Calculated properties

molybdenum (Im-3m, cubic), Rh substituting for Mo at the (112) coherent twin boundary
functional: PBEsol on r2SCAN geometries
remark: not checked against measurements
segregation energy (on the site nearest the fault plane, negative if bound): -0.495 eV
segregation energy (on the lowest site near the fault, negative if bound): -0.556 eV

AlN (F-43m), interstitial He at the intrinsic stacking fault on (111), charge 0
functional: HSE06 on r2SCAN geometries (VASP)
remark: not checked against measurements
segregation energy (on the lowest site in the fault, negative if bound): -0.332 eV

copper (Fm-3m, cubic), Au_Cu at the (111) intrinsic stacking fault
functional: r²SCAN
remark: not checked against measurements
segregation energy (on the site nearest the fault plane, negative if bound): -0.012 eV

tungsten (Im-3m, cubic), Os substituting for W at the (112) coherent twin boundary
functional: PBEsol on r2SCAN geometries
remark: not checked against measurements
segregation energy (on the site nearest the fault plane, negative if bound): -0.442 eV
segregation energy (on the lowest site near the fault, negative if bound): -0.535 eV

RuAl (Pm-3m), Hf on Al's site at the antiphase boundary on (110), with a shift of 1/2[1-11], after sliding sideways from the ideal structure
functional: RPBE on r2SCAN geometries
remark: not checked against measurements
segregation energy (on the site nearest the fault plane, negative if bound): -0.020 eV

ruthenium (Fm-3m, cubic), P_Ru at the (111) intrinsic stacking fault
functional: r2SCAN (VASP)
remark: not checked against measurements; the reference site may not be converged
segregation energy (on the site nearest the fault plane, negative if bound): 0.347 eV
segregation energy (on the lowest site near the fault, negative if bound): -0.022 eV

aluminum phosphide (F-43m, cubic), Fe_Al at the (111) intrinsic stacking fault, charge 0
functional: HSE06 on r2SCAN geometries
remark: not checked against measurements
segregation energy (on the site nearest the fault plane, negative if bound): -0.002 eV
segregation energy (on the lowest site near the fault, negative if bound): -0.012 eV

zinc oxide (P6$_{3}$mc, hexagonal), Cd_Zn at the PSF on the (11-20) plane, with a shift of 1/2[1-101], charge 0
functional: PBEsol on r2SCAN geometries
remark: not checked against measurements
segregation energy (on the site nearest the fault plane, negative if bound): -0.108 eV

rhodium (Fm-3m, cubic), substitutional V on the Rh site at the (111) intrinsic stacking fault
functional: r²SCAN
remark: not checked against measurements
segregation energy (on the site nearest the fault plane, negative if bound): -0.161 eV

one Nb atom filling a single Si vacancy in the uppermost plane of the Co/Si-terminated CoSi (100) facet
functional: BEEF-vdW on rescaled rev-vdW-DF2 geometries
remark: the same calculation in rev-vdW-DF2 missed its lab check on pure metals
segregation energy (from the like site 4.4 Å deep, negative if this site is favored): -0.39 eV

SiC (P63mc), interstitial He at the single Shockley stacking fault (3,1) on (0001), 4H polytype, Zhdanov numbers counted towards the Si face, charge 0
functional: r2SCAN (VASP)
remark: not checked against measurements
segregation energy (on the lowest site in or beside the fault, negative if bound): -0.009 eV

boron phosphide (F-43m, cubic), Mn substituting for B at the (111) coherent twin boundary, a rotation twin, charge -1
functional: PBEsol on r2SCAN geometries
remark: not checked against measurements; the charge may not stay on the guest; the guest's magnetic state differs between sites
segregation energy (on the site nearest the fault plane, negative if bound, from the side of the polar fault on which the guest's energy is lower): 0.486 eV

GaAs (F-43m), P on As's site at the intrinsic stacking fault on (111), charge 0
functional: HSE06 on r2SCAN geometries (VASP)
remark: not checked against measurements
segregation energy (on the site nearest the fault plane, negative if bound): 0.006 eV
segregation energy (on the lowest site near the fault, negative if bound): 0.000 eV

indium phosphide (F-43m, cubic), He interstitial at the (111) ISF, charge 0
functional: HSE06 on r2SCAN geometries (VASP)
remark: not checked against measurements
segregation energy (on the lowest site in the fault, negative if bound): -0.186 eV

CdTe (F-43m), Zn on Cd's site at the coherent twin boundary on (111), a rotation twin, charge 0
functional: HSE06 on r2SCAN geometries
remark: not checked against measurements
segregation energy (on the site nearest the fault plane, negative if bound): 0.008 eV
segregation energy (on the lowest site near the fault, negative if bound): 0.000 eV

gallium nitride (P6$_{3}$mc, hexagonal), Si substituting for N at the I2 intrinsic stacking fault on (0001), charge -1
functional: HSE06 on r2SCAN geometries
remark: not checked against measurements
segregation energy (on the site nearest the fault plane, negative if bound, from the side of the polar fault on which the guest's energy is lower): -0.055 eV
segregation energy (on the lowest site near the fault, negative if bound, from the side of the polar fault on which the guest's energy is lower): -0.079 eV